With mBEEF, we obtain for HfZrTi6N8 (space group Fmmm) (remark: doubtful: it includes the strain energy of another functional's geometry) an enthalpy of formation of -1.80 eV per atom. Calculations on Be₂CdSeS₂ (space group Cc, #9) with PET-OMAD-S (machine-learned potential) yield an enthalpy of formation of -0.82 eV per atom. With OFR2, we obtain for Sc₆Sb₂P (space group P-62m, #189) an enthalpy of formation of -0.93 eV per atom. Calculations on Pb8Se3Te5 (space group P2/m) with PET-MAD-S 1.6 (machine-learned potential) yield an enthalpy of formation of -0.57 eV per atom. With r2SCAN+rVV10, we obtain for VNiGe (space group P21/m) an enthalpy of formation of -0.32 eV per atom. With DFT-r2SCAN, we obtain for MgTa4Rh5 (space group P4/mmm) an enthalpy of formation of -0.51 eV per atom. With DFT-r2SCAN, we obtain for Rb₂SbF₅ (space group Cmcm, #63) an enthalpy of formation of -2.83 eV per atom. With MS-PBEl, we obtain for Pd₂ScY (space group P4/mmm, #123) (remark: doubtful: it includes the strain energy of another functional's geometry) an enthalpy of formation of -0.92 eV per atom. Calculations on Cu₂CdO₃ (space group Pmmn, #59) with DFT-PBEsol yield an enthalpy of formation of -0.75 eV per atom. With r2SCAN+D3(BJ)-ATM, we obtain for mullite-type Al₄Bi₂O₉ an enthalpy of formation of -2.69 eV per atom. With PET-MAD-S 1.6 (machine-learned potential), we obtain for ZnSnPBi (space group Cc, #9) an enthalpy of formation of -0.08 eV per atom. Calculations on Co2Si-type SnPd₂ with WC (remark: doubtful: it includes the strain energy of another functional's geometry) yield an enthalpy of formation of -0.53 eV per atom. Calculations on Al₃GaAsSb₃ (space group P3m1, #156) with MACE-MPA-0 (machine-learned potential) yield an enthalpy of formation of -0.20 eV per atom. With DFT-HSE06, we obtain for PbHgMg₄Se₄Te₂ (space group Cm, #8) (remark: doubtful: it includes the strain energy of another functional's geometry) an enthalpy of formation of -0.97 eV per atom. With DFT (LDA), we obtain for Ni3Pt (space group P63/mmc) (remark: doubtful: it includes the strain energy of another functional's geometry) an enthalpy of formation of -0.01 eV per atom. With DFT-HSE06, we obtain for B₄AsP₃ (space group P-43m, #215) an enthalpy of formation of -0.39 eV per atom.